DFT results

r²SCAN gives YZrIr4 in F-43m a calculated band gap of 0.00 eV.